Simulation summary

HISS predicts that an O vacancy near the interface of amorphous HfO2 on amorphous In3GaZn2O8 (5.1 Å into the amorphous HfO2 from interface 1) (remark: one site in one model; shallow levels aren't counted; the defect moves or rebonds away from this site; a lower structure may be missing) has a charge state stable throughout the band gap of amorphous In3GaZn2O8 of 2 e.
DFT (r2SCAN) predicts that O vacancy with 2 added H atoms near the amorphous Al2O3/amorphous In3GaZn2O8 interface (0.4 Å into the amorphous In3GaZn2O8 from interface 1) (remark: one site in one model; shallow levels aren't counted; the passivant doesn't stay bonded at the defect) has a charge state stable throughout the band gap of amorphous In3GaZn2O8 of 4 e.